First-principles data

zinc-blende BP in F-43m, Be on B's site, charge -1, no free-carrier scattering, 1e20 defects/cm³ by r2SCAN + T-matrix and Boltzmann transport (remark: this method missed its lab check on dopants that give free carriers) => lattice thermal conductivity at 300 K with defect scattering from the mass difference only 471 W/mK, κ_lat at 300 K with the defect modeled as a pure force-constant perturbation 342 W/mK